MACE-MPA-0 (machine-learned potential) predicts that Na4CuAgCl6 (space group Cmmm) (remark: doubtful: the cell and its end members may not have kept one structure) has an energy of mixing ΔE_mix (reference states: Na₂AgCl₃ and Na₂CuCl₃, both in space group I4/mmm) of -1.572 meV per atom.